V2Te2O7F2 in P-1 was studied in r²SCAN+U+rVV10, where its field gradient Vzz (F) equals 5.26 ×10²¹ V/m² and its field gradient's asymmetry (F) equals 0.76.